Relaxed structures from a DFT study of HF adsorbed on Al-terminated RuAl(100) precovered with 14.9 F per nm²

They can include metastable forms and reference structures, such as a clean host or a free molecule. Learned potentials proposed many of the starting structures, and made any amorphous part.

A slab (Al48F17HRu36), relaxed in rev-vdW-DF2 with the first 48 atoms held:
102
Lattice="10.7907 0 0 -4.1503 9.9606 0 0 0 25" pbc="T T F"
Al 0 0 6
Al 4.15 0.83 6
Al 8.3 1.66 6
Al 1.66 2.49 6
Al 5.81 3.32 6
Al -0.83 4.15 6
Al 3.32 4.98 6
Al 7.471 5.81 6
Al 0.83 6.64 6
Al 4.98 7.471 6
Al -1.66 8.3 6
Al 2.49 9.131 6
Ru 2.075 0.415 7.496
Ru 6.225 1.245 7.496
Ru -0.415 2.075 7.496
Ru 3.735 2.905 7.496
Ru 7.886 3.735 7.496
Ru 1.245 4.565 7.496
Ru 5.395 5.395 7.496
Ru -1.245 6.225 7.496
Ru 2.905 7.056 7.496
Ru 7.055 7.886 7.496
Ru 0.415 8.716 7.496
Ru 4.565 9.546 7.496
Al 0 0 8.993
Al 4.15 0.83 8.993
Al 8.3 1.66 8.993
Al 1.66 2.49 8.993
Al 5.81 3.32 8.993
Al -0.83 4.15 8.993
Al 3.32 4.98 8.993
Al 7.471 5.81 8.993
Al 0.83 6.64 8.993
Al 4.98 7.471 8.993
Al -1.66 8.3 8.993
Al 2.49 9.131 8.993
Ru 2.075 0.415 10.489
Ru 6.225 1.245 10.489
Ru -0.415 2.075 10.489
Ru 3.735 2.905 10.489
Ru 7.886 3.735 10.489
Ru 1.245 4.565 10.489
Ru 5.395 5.395 10.489
Ru -1.245 6.225 10.489
Ru 2.905 7.056 10.489
Ru 7.055 7.886 10.489
Ru 0.415 8.716 10.489
Ru 4.565 9.546 10.489
Al -0.83 4.151 11.891
Al 10.758 0.009 12.037
Al 4.187 0.868 11.964
Al 8.343 1.585 11.999
Al 1.657 2.529 11.966
Al 5.865 3.289 11.983
Al 3.251 5.019 11.999
Al 7.477 5.753 11.968
Al 0.807 6.675 11.998
Al 4.954 7.459 11.958
Al -1.657 8.29 11.995
Al 2.493 9.146 11.951
Ru 2.115 0.485 13.427
Ru 3.742 2.943 13.418
Ru 5.386 5.359 13.395
Ru 7.053 7.807 13.408
Ru 0.413 8.804 13.448
Ru 6.293 1.23 13.489
Ru -0.386 2.185 13.505
Ru 8.03 3.643 13.488
Ru 1.1 4.595 13.496
Ru -1.28 6.131 13.481
Ru 2.849 7.128 13.484
Ru 4.505 9.399 13.588
Al 5.842 3.314 14.933
Al 3.312 5.043 14.909
Al -1.715 8.348 14.91
Al -4.07 9.901 14.934
Al 5.022 7.315 15.066
Al 4.148 1.093 15.207
Al 1.793 2.673 15.227
Al 7.358 5.66 15.175
Al 0.677 6.83 15.203
Al 8.507 1.369 15.318
Al 2.305 9.268 15.313
Al -0.811 4.154 15.643
F -2.872 9.115 16.134
F 2.719 3.999 16.246
F 6.461 4.401 16.236
F 4.051 6.167 16.205
F 6.477 6.929 16.195
F -0.69 7.687 16.227
F 9.933 0.604 16.317
F 2.664 1.441 16.278
F 5.058 2.365 16.253
F 8.741 2.866 16.326
F -2.043 5.347 16.348
F 0.415 5.434 16.344
F 1.944 7.714 16.272
F 0.77 9.861 16.29
F 7.365 0.461 16.435
F 0.416 2.978 16.398
F 4.55 8.314 17.55
H 4.255 7.479 17.863

A slab (Al48F17HRu36), relaxed in rev-vdW-DF2 with the first 48 atoms held:
102
Lattice="10.7907 0 0 -4.1503 9.9606 0 0 0 25" pbc="T T F"
Al 0 0 6
Al 4.15 0.83 6
Al 8.3 1.66 6
Al 1.66 2.49 6
Al 5.81 3.32 6
Al -0.83 4.15 6
Al 3.32 4.98 6
Al 7.471 5.81 6
Al 0.83 6.64 6
Al 4.98 7.471 6
Al -1.66 8.3 6
Al 2.49 9.131 6
Ru 2.075 0.415 7.496
Ru 6.225 1.245 7.496
Ru -0.415 2.075 7.496
Ru 3.735 2.905 7.496
Ru 7.886 3.735 7.496
Ru 1.245 4.565 7.496
Ru 5.395 5.395 7.496
Ru -1.245 6.225 7.496
Ru 2.905 7.056 7.496
Ru 7.055 7.886 7.496
Ru 0.415 8.716 7.496
Ru 4.565 9.546 7.496
Al 0 0 8.993
Al 4.15 0.83 8.993
Al 8.3 1.66 8.993
Al 1.66 2.49 8.993
Al 5.81 3.32 8.993
Al -0.83 4.15 8.993
Al 3.32 4.98 8.993
Al 7.471 5.81 8.993
Al 0.83 6.64 8.993
Al 4.98 7.471 8.993
Al -1.66 8.3 8.993
Al 2.49 9.131 8.993
Ru 2.075 0.415 10.489
Ru 6.225 1.245 10.489
Ru -0.415 2.075 10.489
Ru 3.735 2.905 10.489
Ru 7.886 3.735 10.489
Ru 1.245 4.565 10.489
Ru 5.395 5.395 10.489
Ru -1.245 6.225 10.489
Ru 2.905 7.056 10.489
Ru 7.055 7.886 10.489
Ru 0.415 8.716 10.489
Ru 4.565 9.546 10.489
Al -0.851 4.133 11.893
Al 0.808 6.654 11.905
Al 2.497 9.157 11.889
Al 10.755 0.022 11.993
Al 4.189 0.818 11.983
Al 8.325 1.646 12.018
Al 1.676 2.556 11.969
Al 5.869 3.281 12.007
Al 3.27 5.015 12.025
Al 7.497 5.778 11.983
Al 4.925 7.431 11.969
Al -1.625 8.277 12.036
Ru 2.074 0.481 13.401
Ru 3.758 2.904 13.442
Ru 5.406 5.377 13.442
Ru 6.994 7.859 13.402
Ru 6.292 1.146 13.53
Ru -0.353 2.164 13.464
Ru 8.002 3.712 13.536
Ru 1.075 4.665 13.494
Ru -1.166 6.101 13.521
Ru 2.746 7.181 13.499
Ru 0.563 8.687 13.52
Ru 4.502 9.454 13.465
Al 5.836 3.304 14.861
Al 3.307 4.99 14.924
Al -1.766 8.37 14.902
Al -4.084 9.914 14.896
Al 4.084 0.86 15.011
Al 7.413 5.857 15.017
Al 8.434 1.581 15.235
Al 1.876 2.635 15.21
Al 4.923 7.224 15.213
Al 0.533 6.832 15.43
Al -0.989 4.216 15.695
Al 2.372 9.234 15.712
F -2.953 9.163 16.14
F 9.819 0.647 16.166
F 0.355 2.942 16.153
F 4.058 8.496 16.182
F 2.81 1.454 16.259
F 2.611 3.979 16.254
F 3.977 6.016 16.254
F 6.377 6.815 16.259
F -0.835 7.747 16.319
F 4.979 0.093 16.389
F 7.307 0.769 16.421
F 8.747 2.918 16.449
F 8.454 5.324 16.404
F 0.193 5.402 16.511
F 1.723 7.686 16.517
F 5.777 3.36 16.564
H 5.801 2.51 18.068
F 5.802 1.948 18.826

A slab (Al48F17HRu36), relaxed in rev-vdW-DF2 with the first 48 atoms held:
102
Lattice="10.7907 0 0 -4.1503 9.9606 0 0 0 25" pbc="T T F"
Al 0 0 6
Al 4.15 0.83 6
Al 8.3 1.66 6
Al 1.66 2.49 6
Al 5.81 3.32 6
Al -0.83 4.15 6
Al 3.32 4.98 6
Al 7.471 5.81 6
Al 0.83 6.64 6
Al 4.98 7.471 6
Al -1.66 8.3 6
Al 2.49 9.131 6
Ru 2.075 0.415 7.496
Ru 6.225 1.245 7.496
Ru -0.415 2.075 7.496
Ru 3.735 2.905 7.496
Ru 7.886 3.735 7.496
Ru 1.245 4.565 7.496
Ru 5.395 5.395 7.496
Ru -1.245 6.225 7.496
Ru 2.905 7.056 7.496
Ru 7.055 7.886 7.496
Ru 0.415 8.716 7.496
Ru 4.565 9.546 7.496
Al 0 0 8.993
Al 4.15 0.83 8.993
Al 8.3 1.66 8.993
Al 1.66 2.49 8.993
Al 5.81 3.32 8.993
Al -0.83 4.15 8.993
Al 3.32 4.98 8.993
Al 7.471 5.81 8.993
Al 0.83 6.64 8.993
Al 4.98 7.471 8.993
Al -1.66 8.3 8.993
Al 2.49 9.131 8.993
Ru 2.075 0.415 10.489
Ru 6.225 1.245 10.489
Ru -0.415 2.075 10.489
Ru 3.735 2.905 10.489
Ru 7.886 3.735 10.489
Ru 1.245 4.565 10.489
Ru 5.395 5.395 10.489
Ru -1.245 6.225 10.489
Ru 2.905 7.056 10.489
Ru 7.055 7.886 10.489
Ru 0.415 8.716 10.489
Ru 4.565 9.546 10.489
Al -0.851 4.133 11.889
Al 0.809 6.655 11.905
Al 2.498 9.157 11.893
Al 10.757 0.024 11.993
Al 4.19 0.818 11.983
Al 8.323 1.643 12.018
Al 1.675 2.556 11.969
Al 5.869 3.281 12.007
Al 3.269 5.013 12.026
Al 7.497 5.779 11.983
Al 4.926 7.43 11.969
Al -1.625 8.278 12.036
Ru 2.076 0.482 13.402
Ru 3.756 2.903 13.442
Ru 5.405 5.375 13.442
Ru 6.994 7.861 13.401
Ru 6.292 1.147 13.536
Ru -0.355 2.169 13.465
Ru 8.002 3.712 13.53
Ru 1.067 4.664 13.499
Ru -1.162 6.1 13.52
Ru 2.748 7.175 13.494
Ru 0.56 8.69 13.521
Ru 4.507 9.454 13.464
Al 5.835 3.303 14.861
Al 3.306 4.989 14.925
Al -1.765 8.371 14.901
Al -4.082 9.918 14.896
Al 4.085 0.865 15.016
Al 7.417 5.86 15.011
Al 8.425 1.567 15.234
Al 1.865 2.638 15.213
Al 4.929 7.216 15.21
Al 0.539 6.84 15.431
Al -0.97 4.218 15.712
Al 2.368 9.251 15.695
F -2.953 9.163 16.14
F 9.819 0.647 16.166
F 0.359 2.947 16.183
F 4.061 8.5 16.155
F 2.803 1.454 16.259
F 2.616 3.976 16.253
F 3.973 6.019 16.253
F 6.38 6.807 16.259
F -0.832 7.751 16.318
F 4.977 0.108 16.403
F 7.311 0.763 16.448
F 8.74 2.919 16.42
F 8.469 5.328 16.389
F 0.207 5.414 16.517
F 1.728 7.704 16.512
F 5.761 3.338 16.564
H 6.556 3.617 18.069
F 7.079 3.816 18.829

A slab (Al48F17HRu36), relaxed in rev-vdW-DF2 with the first 48 atoms held:
102
Lattice="10.7907 0 0 -4.1503 9.9606 0 0 0 25" pbc="T T F"
Al 0 0 6
Al 4.15 0.83 6
Al 8.3 1.66 6
Al 1.66 2.49 6
Al 5.81 3.32 6
Al -0.83 4.15 6
Al 3.32 4.98 6
Al 7.471 5.81 6
Al 0.83 6.64 6
Al 4.98 7.471 6
Al -1.66 8.3 6
Al 2.49 9.131 6
Ru 2.075 0.415 7.496
Ru 6.225 1.245 7.496
Ru -0.415 2.075 7.496
Ru 3.735 2.905 7.496
Ru 7.886 3.735 7.496
Ru 1.245 4.565 7.496
Ru 5.395 5.395 7.496
Ru -1.245 6.225 7.496
Ru 2.905 7.056 7.496
Ru 7.055 7.886 7.496
Ru 0.415 8.716 7.496
Ru 4.565 9.546 7.496
Al 0 0 8.993
Al 4.15 0.83 8.993
Al 8.3 1.66 8.993
Al 1.66 2.49 8.993
Al 5.81 3.32 8.993
Al -0.83 4.15 8.993
Al 3.32 4.98 8.993
Al 7.471 5.81 8.993
Al 0.83 6.64 8.993
Al 4.98 7.471 8.993
Al -1.66 8.3 8.993
Al 2.49 9.131 8.993
Ru 2.075 0.415 10.489
Ru 6.225 1.245 10.489
Ru -0.415 2.075 10.489
Ru 3.735 2.905 10.489
Ru 7.886 3.735 10.489
Ru 1.245 4.565 10.489
Ru 5.395 5.395 10.489
Ru -1.245 6.225 10.489
Ru 2.905 7.056 10.489
Ru 7.055 7.886 10.489
Ru 0.415 8.716 10.489
Ru 4.565 9.546 10.489
Al 8.325 1.627 11.942
Al -0.805 4.162 11.902
Al 4.949 7.468 11.947
Al 2.478 9.138 11.87
Al 10.757 0.01 12.034
Al 4.198 0.877 11.977
Al 1.651 2.536 11.985
Al 5.861 3.272 12.024
Al 3.259 5.021 12.002
Al 7.483 5.761 11.953
Al 0.802 6.649 11.999
Al -1.648 8.271 12.011
Ru 2.128 0.444 13.399
Ru 5.411 5.399 13.4
Ru 7 7.803 13.43
Ru 6.362 1.118 13.526
Ru -0.452 2.178 13.496
Ru 3.734 2.943 13.467
Ru 8.04 3.658 13.478
Ru -1.289 6.135 13.478
Ru 2.843 7.215 13.48
Ru 0.488 8.799 13.464
Ru 4.428 9.474 13.52
Ru 1.121 4.615 13.572
Al 3.282 5.02 14.789
Al 5.844 3.295 14.91
Al -1.732 8.348 14.888
Al -4.064 9.894 14.895
Al 1.731 2.462 15.026
Al 4.207 1.059 15.193
Al 7.32 5.675 15.181
Al 0.689 6.75 15.248
Al 4.921 7.247 15.242
Al 8.578 1.533 15.34
Al -0.629 4.136 15.696
Al 2.552 9.165 15.69
F -2.882 9.104 16.128
F 2.737 1.428 16.243
F 6.524 4.346 16.226
F -1.99 5.382 16.191
F 3.973 5.865 16.209
F -0.693 7.689 16.185
F 9.933 0.596 16.275
F 5.084 2.364 16.304
F 6.4 6.869 16.284
F 0.903 9.844 16.3
F 0.678 2.989 16.407
F 1.842 7.607 16.382
F 4.144 8.409 16.397
F 7.383 0.753 16.484
F 8.959 2.942 16.453
F 0.419 5.43 16.503
H 3.938 3.211 17.571
F 3.188 3.764 17.703

A slab (Al48F17HRu36), relaxed in rev-vdW-DF2 with the first 48 atoms held:
102
Lattice="10.7907 0 0 -4.1503 9.9606 0 0 0 25" pbc="T T F"
Al 0 0 6
Al 4.15 0.83 6
Al 8.3 1.66 6
Al 1.66 2.49 6
Al 5.81 3.32 6
Al -0.83 4.15 6
Al 3.32 4.98 6
Al 7.471 5.81 6
Al 0.83 6.64 6
Al 4.98 7.471 6
Al -1.66 8.3 6
Al 2.49 9.131 6
Ru 2.075 0.415 7.496
Ru 6.225 1.245 7.496
Ru -0.415 2.075 7.496
Ru 3.735 2.905 7.496
Ru 7.886 3.735 7.496
Ru 1.245 4.565 7.496
Ru 5.395 5.395 7.496
Ru -1.245 6.225 7.496
Ru 2.905 7.056 7.496
Ru 7.055 7.886 7.496
Ru 0.415 8.716 7.496
Ru 4.565 9.546 7.496
Al 0 0 8.993
Al 4.15 0.83 8.993
Al 8.3 1.66 8.993
Al 1.66 2.49 8.993
Al 5.81 3.32 8.993
Al -0.83 4.15 8.993
Al 3.32 4.98 8.993
Al 7.471 5.81 8.993
Al 0.83 6.64 8.993
Al 4.98 7.471 8.993
Al -1.66 8.3 8.993
Al 2.49 9.131 8.993
Ru 2.075 0.415 10.489
Ru 6.225 1.245 10.489
Ru -0.415 2.075 10.489
Ru 3.735 2.905 10.489
Ru 7.886 3.735 10.489
Ru 1.245 4.565 10.489
Ru 5.395 5.395 10.489
Ru -1.245 6.225 10.489
Ru 2.905 7.056 10.489
Ru 7.055 7.886 10.489
Ru 0.415 8.716 10.489
Ru 4.565 9.546 10.489
Al 4.128 0.801 11.948
Al 1.668 2.51 11.905
Al 10.764 0.031 11.968
Al 8.316 1.661 12.017
Al 5.808 3.302 12.002
Al -0.801 4.182 11.964
Al 3.349 4.93 11.998
Al 7.461 5.89 11.988
Al 0.838 6.599 11.984
Al 4.984 7.452 11.956
Al -1.724 8.335 12.011
Al 2.51 9.087 11.972
Ru 6.187 1.169 13.437
Ru 7.936 3.817 13.428
Ru 2.929 6.978 13.438
Ru 0.418 8.695 13.409
Ru 2.012 0.519 13.453
Ru -0.327 2.165 13.474
Ru 3.693 2.804 13.466
Ru 1.304 4.486 13.519
Ru 5.442 5.394 13.466
Ru -1.26 6.259 13.454
Ru 4.555 9.487 13.487
Ru 6.917 8.021 13.579
Al 8.272 1.712 14.899
Al 5.939 3.253 14.928
Al -1.676 8.314 14.925
Al 0.839 6.628 14.953
Al 4.21 0.585 15.186
Al 3.497 4.761 15.22
Al 7.503 6.004 15.16
Al 2.443 8.979 15.182
Al 10.661 0.1 15.261
Al -0.871 4.439 15.263
Al 4.857 7.268 15.266
Al 1.564 2.638 15.544
F 3.344 1.869 16.077
F 9.278 0.951 16.213
F 7.14 2.487 16.152
F 4.919 3.912 16.236
F 1.558 7.706 16.225
F 3.953 8.6 16.221
F -0.88 9.334 16.225
F 5.696 0.25 16.263
F 1.054 1.076 16.305
F -0.085 3.239 16.348
F 8.405 4.848 16.287
F 0.032 5.727 16.297
F 3.719 6.165 16.3
F 6.153 6.466 16.348
F -2.381 7.429 16.416
F 2.323 4.019 16.453
H -3.449 8.277 16.937
F 6.617 8.96 16.997
